crystal, space group, system, functional, site-averaged σ_iso(¹¹³Cd) [ppm], range of ¹¹³Cd NMR shieldings across sites [ppm]
orthorhombic NaAgCd2F6, Pmc21, element: Cd, r2SCAN-L, 3969, 0